| Crystal | Space group | System | Theory | Remark | Result | experimental value |
|---|---|---|---|---|---|---|
| CsK2CdF5 | Immm, orthorhombic | - | SOGGA | - | E_f -2.52 eV atom⁻¹ | - |
| Rb2CdFCl3 | Immm | Ba substituting for Rb, 1 in 10 | vdW-DF3-opt2 | doubtful: it includes the strain energy of another functional's geometry | energy of substitution -1.11 eV | - |
| BaCa2Au2 | Cmc21, orthorhombic | neutral gold vacancy (V_Au) (7-fold site), supercell size: 30 atoms | MS2 | - | density of states N(E) averaged over approximately EF ± 0.4 eV 0.715 states/eV per atom | - |
| Ir8In | I4/mmm, tetragonal | copper incorporated on the iridium sublattice (Cu_Ir) (next to 2 In and 10 Ir), substituted fraction x = 1/24 | r2SCAN+rVV10 | doubtful: it includes the strain energy of another functional's geometry | energy of substitution 0.05 eV | - |
| MgMnIn4S8 | R3m, rhombohedral | phosphorus incorporated on the sulfur sublattice (P_S) (next to 3 In and 1 Mg), substituted fraction x = 1/16 | SevenNet-l3i5 (machine-learned potential) | not the ground state | energy of substitution 1.59 eV | - |
| NbO2 (001) | P21/c, monoclinic | 10.1 Å thin film | hybrid DFT (HSE06) | - | computed band gap 1.36 eV | bulk NbO2 (I41/a): band gap 0.88 eV |
| SrMnRhGe2 | I-4m2 | (100) surface, 6.2 Å film | SevenNet-l3i5 (machine-learned potential) | - | surface energy per unit area 0.94 J/m^2 | - |
| FeCoAl2 | - | (110) film, about 8 Å thick, with Ir for the outermost Co | DFT (PBEsol) | - | density of states N(E) averaged over approximately EF ± 0.2 eV 0.949 states/eV per atom; spin polarization ratio near the Fermi energy -41.55 %; maximum site-projected spin moment 1.861 μB | - |